Compound  Symmetry  Case  Method  Remark  Result  measured
AlAsO4  P3121  +2% biaxial strain in the (0001) plane  PET-OMat-S (machine-learned potential)  -  elastic strain energy 2.128 meV per atom; average in-plane stress (tensile positive) 1.147 GPa  -
intermetallic TaW2  Fmmm, #69  -  SevenNet-0 (machine-learned potential)  without LO-TO splitting  highest Γ-point phonon frequency 162 1/cm  -
cadmium zinc oxide (CdZnO2)  P3m1, #156  -  MACE-MPA-0 (machine-learned potential)  without LO-TO splitting  highest Γ-point phonon frequency 512 1/cm  -
rock-salt CsCl  Fm-3m  +0.5% uniaxial strain along [111]  HSE06@PBE  -  calculated smallest valence-to-conduction band gap at the same k-point 6.346 eV  unstrained CsCl (Pm-3m): band gap 8.3 eV
manganese boride (MnB2)  P6/mmm, #191  -3.6% (11-20) biaxial strain  PBE  not the ground state  strain component in the direction normal to (11-20) 1.792 %  -
D023 ZrAl3  I4/mmm, #139  +4.5% (001) biaxial strain, out-of-plane dimension fixed  r2SCAN  -  average nearest-neighbor distance 2.933 Å; shortest Zr–neighbor distance in the first coordination shell 2.911 Å; distance from Zr to its farthest first-shell neighbor 3.091 Å  -
Ge1 O4 Sn1  Cmmm, #65  +0.75% shear, axes [100] and [001]  rigid-ion Morse (force field)  without LO-TO splitting  highest Γ-point phonon frequency 918 1/cm  -
S1 Se1 W1  P3m1, #156  +1.5% [11-20] uniaxial strain, lateral dimensions fixed  PBE+D3(BJ)  -  electron effective mass 0.43 m0  -
intermetallic Li7Sn2  Cmmm, #65  +1.5% uniaxial deformation along [010]  rev-vdW-DF2  -  average DOS within approximately ±0.4 eV of the Fermi level 0.176 states/eV per atom; elastic strain energy 0.690 meV per atom; uniaxial tensile stress (negative in compression) 0.827 GPa  -
Li3Bi  P63/mmc  -  GW (G0W0 from PBE)  -  calculated smallest valence-to-conduction band gap at the same k-point 1.394 eV  -
zirconium titanium nitride (ZrTi7N4)  Cm, #8  +2% (001) biaxial strain  PET-OMat-S (machine-learned potential)  -  elastic strain energy 8.652 meV per atom; average in-plane stress (tensile positive) 6.327 GPa  -
K2 Nb1 O6 Sb1  P4/mmm, #123  at 10 GPa  PET-MAD-S 1.6+D3(BJ) (machine-learned potential)  -  V/N 11.9 Å^3/atom  -